DFT results

Our DFT code (LDA, rigid bands) run on H|Si2|CH3 at +0.5% strain with 8×10¹² electrons per cm² finished: Stark-induced change in the band gap = -9 meV, VG = 1.33 V, CET = 1.72 nm
Quantum ESPRESSO (PBE, charged gate) run on Cl/Si1Ge2Si1/Br (ε = +2%, ne = 2.5×10¹³ cm⁻²) finished: Stark-induced change in the band gap = -45 meV, VG = 1.59 V, CET = 1.59 nm
Our DFT code (LDA, charged gate) run on electron-doped CN/Si5/F (ε = +1%, n2D = 1.8×10¹³ cm⁻²) finished: Stark-induced change in the band gap = -111 meV, CET = 1.78 nm